1. intermetallic Zr4PtZn (I422): DFT-r2SCAN interband imaginary permittivity ε″ at 0.5 eV 142, interband imaginary permittivity ε″ at 0.75 eV 69, interband imaginary permittivity ε″ at 1 eV 60, interband imaginary permittivity ε″ at 1.25 eV 38, interband imaginary permittivity ε″ at 1.5 eV 28, interband imaginary permittivity ε″ at 2 eV 18
2. TlCePdSe3 (thallium cerium palladium selenide) (P21/m): r²SCAN+rVV10 interband imaginary permittivity ε″ at 3 eV 7.0, interband imaginary permittivity ε″ at 5 eV 8.0
3. FeNi3 (Cmmm): DFT-r2SCAN interband imaginary permittivity ε″ at 0.5 eV 33, interband imaginary permittivity ε″ at 0.75 eV 25, interband imaginary permittivity ε″ at 1 eV 23, interband imaginary permittivity ε″ at 1.25 eV 30, interband imaginary permittivity ε″ at 1.5 eV 30, interband imaginary permittivity ε″ at 2 eV 23
4. intermetallic SrIrPt (Imma): DFT-r2SCAN interband imaginary permittivity ε″ at 3 eV 9.7, interband imaginary permittivity ε″ at 5 eV 6.0